{"compound": "Cs4IO5", "space_group": "I4", "method": "r²SCAN+rVV10", "net magnetization [μ_B/atom]": 0.10}
{"compound": "FeRhF6", "space_group": "R-3", "method": "r²SCAN+U", "ΔHf [eV/atom]": -2.21}
{"compound": "SrMg4Pd", "space_group": "Pmma", "method": "r2SCAN", "4d-projected electron count per Pd site in the occupied bands": 9.7, "DOS-weighted average of E − EF over occupied Pd 4d states [eV]": -3.28}
{"compound": "trigonal Ba2 Sr1 Te3", "space_group": "P3̄m1", "method": "r²SCAN+rVV10", "mean Ba Bader volume [Å^3]": 29.4, "mean Sr Bader volume [Å^3]": 21.2, "mean Te Bader volume [Å^3]": 55.4}
{"compound": "LaY2Sn7", "space_group": "Cmmm", "method": "r2SCAN", "electronic DOS at the Fermi energy [per eV per atom]": 0.38}
{"compound": "SrCa2YAu4", "space_group": "R-3m", "method": "r2SCAN", "L* value": 71, "a*": 19, "CIE b*": 12, "CIELAB chroma": 22}
{"compound": "cubic Cu1 In1 Ir1 Nb1", "space_group": "F4̄3m", "method": "r2SCAN", "mean atomic volume [Å^3/atom]": 16.0}
{"compound": "chalcopyrite MgGeSb₂", "method": "r²SCAN+rVV10", "hole effective mass in the ab plane [m0]": 0.39, "hole effective mass along c [m0]": 0.18}